{"compound": "ordered Cd₀.₇₅Zn₀.₁₂₅Hg₀.₁₂₅S₀.₇₅Te₀.₂₅", "space_group": "No. 1", "method": "SevenNet-l3i5 (machine-learned potential)", "bulk modulus [GPa]": 48}